Within PET-OMat-S (machine-learned potential), CoNiCu2 in Pmm2 (+1.5% uniaxial strain along [001]) is found to have a ΔE vs. the undeformed cell of 1.586 meV atom⁻¹ and an applied uniaxial stress (σ > 0 for tension) of 2.980 GPa. monoclinic HfO6SiSn in #3 (under biaxial strain of +2% in the (001) plane) was studied in DFT-PBE, where its ΔE vs. the undeformed cell equals 4.216 meV atom⁻¹ and its mean in-plane stress (negative in compression) equals 1.784 GPa. Within PET-OMAD-S (machine-learned potential), tetragonal Ge2Si4W3 in #139 ((001) biaxial strain, ε∥ = +2.25%, ε⊥ = 0) is found to have a ΔE vs. the undeformed cell of 20.33 meV atom⁻¹ and a mean in-plane stress (negative in compression) of 9.927 GPa. Within LAK, tetragonal Bi2O6Zn in #136 (under biaxial strain of +2% in the (001) plane) is found to have a ΔE vs. the undeformed cell of 6.105 meV atom⁻¹ and a mean in-plane stress (negative in compression) of 3.719 GPa. Within PET-OMAD-S (machine-learned potential), tetragonal O6SnSr2Ti in #87 (+1% strain applied along the [001] axis) is found to have a ΔE vs. the undeformed cell of 0.908 meV atom⁻¹ and an applied uniaxial stress (σ > 0 for tension) of 2.309 GPa. tetragonal Ga2S2Te in #109 (under biaxial strain of +3.6% in the (001) plane) was studied in DFT-PBEsol, where its ΔE vs. the undeformed cell equals 11.53 meV atom⁻¹ and its mean in-plane stress (negative in compression) equals 2.061 GPa. Within PET-OMAD-S (machine-learned potential), alpha-BIBO (under uniaxial strain of -2.4% in the [001] direction, other dimensions fixed) is found to have a ΔE vs. the undeformed cell of 4.249 meV atom⁻¹ and an applied uniaxial stress (σ > 0 for tension) of -4.966 GPa. rhombohedral GeSeSnTe in #160 ((0001) biaxial strain, ε∥ = +3%, ε⊥ = 0) was studied in DFT-PBEsol, where its ΔE vs. the undeformed cell equals 15.78 meV atom⁻¹ and its mean in-plane stress (negative in compression) equals 3.105 GPa. Within DFT-PBEsol, monoclinic Ge5N8Si in #6 (under biaxial strain of -2.4% in the (001) plane) is found to have a ΔE vs. the undeformed cell of 16.28 meV atom⁻¹ and a mean in-plane stress (negative in compression) of -9.223 GPa. Sc2InN3 in C2/m (-0.8% biaxial strain in the (001) plane) was studied in PET-OMAD-S (machine-learned potential), where its ΔE vs. the undeformed cell equals 1.848 meV atom⁻¹ and its mean in-plane stress (negative in compression) equals -3.216 GPa. hexagonal BAs (boron monoarsenide) in #194 (under biaxial strain of +1% in the (0001) plane) was studied in GFN1-xTB (tight binding), where its ΔE vs. the undeformed cell equals 5.734 meV atom⁻¹ and its mean in-plane stress (negative in compression) equals 5.225 GPa. α-MoB2 in P6/mmm (-2% biaxial strain in the (0001) plane) was studied in PET-OMAD-S (machine-learned potential), where its ΔE vs. the undeformed cell equals 9.091 meV atom⁻¹ and its mean in-plane stress (negative in compression) equals -7.963 GPa. Within DFT-r2SCAN, a 2D sheet of Mo2ReS3Se3 (isotropic in-plane strain of -1.5%) is found to have a ΔE vs. the undeformed cell of 6.871 meV atom⁻¹ and an average in-plane stress (tensile positive) of -2.014 N/m. Within DFT-PBEsol, orthorhombic Al6CoNiRu4 in #65 (under biaxial strain of -1% in the (001) plane) is found to have a ΔE vs. the undeformed cell of 2.689 meV atom⁻¹ and a mean in-plane stress (negative in compression) of -3.457 GPa. Within GFN1-xTB (tight binding), Ge3Sn in R3m (+3% uniaxial strain along [11-20]) is found to have a ΔE vs. the undeformed cell of 4.895 meV atom⁻¹ and an applied uniaxial stress (σ > 0 for tension) of 1.836 GPa. Within PET-OMAD-S (machine-learned potential), K2HfF6 in C2/c (+2% biaxial strain in the (001) plane) is found to have a ΔE vs. the undeformed cell of 2.640 meV atom⁻¹ and a mean in-plane stress (negative in compression) of 1.311 GPa. orthorhombic Al4As4InSb in #44 (-1.2% strain applied along the [100] axis) was studied in MACE-MPA-0 (machine-learned potential), where its ΔE vs. the undeformed cell equals 0.900 meV atom⁻¹ and its applied uniaxial stress (σ > 0 for tension) equals -0.941 GPa. monoclinic Ge7Ni8Si in #6 (under biaxial strain of +2.4% in the (001) plane) was studied in DFT-PBEsol, where its ΔE vs. the undeformed cell equals 10.65 meV atom⁻¹ and its mean in-plane stress (negative in compression) equals 5.159 GPa. hexagonal AgAl4 in #187 ((11-20) biaxial strain, ε∥ = +2%, ε⊥ = 0) was studied in EAM (force field) (remark: doubtful: it relaxed to a cell whose proportions differ from the given one's by over 8%), where its ΔE vs. the undeformed cell equals 7.193 meV atom⁻¹ and its mean in-plane stress (negative in compression) equals 2.563 GPa. Within MACE-MPA-0 (machine-learned potential), Cd3SeTe2 in C222 (-4.5% biaxial strain in the (100) plane, other dimensions held) is found to have a ΔE vs. the undeformed cell of 44.22 meV atom⁻¹ and a mean in-plane stress (negative in compression) of -5.755 GPa. Within DFT-PBE, monoclinic GaO10Sb4V in #8 ((001) biaxial strain, ε∥ = -2.4%, ε⊥ = 0) is found to have a ΔE vs. the undeformed cell of 7.451 meV atom⁻¹ and a mean in-plane stress (negative in compression) of -3.115 GPa. CaMg4Y in P-6m2 (+1.6% biaxial strain in the (0001) plane) was studied in DFT-r2SCAN (remark: doubtful: it includes the strain energy of another functional's geometry), where its ΔE vs. the undeformed cell equals 0.576 meV atom⁻¹. Within DFT-PBE, rutile GeO2 in P42/mnm (+2.25% biaxial strain in the (001) plane, other dimensions held) is found to have a ΔE vs. the undeformed cell of 10.24 meV atom⁻¹ and a mean in-plane stress (negative in compression) of 7.450 GPa. Within DFT-PBEsol, hexagonal tungsten silicide in #180 (under biaxial strain of -1% in the (11-20) plane) is found to have a ΔE vs. the undeformed cell of 4.619 meV atom⁻¹ and a mean in-plane stress (negative in compression) of -5.599 GPa.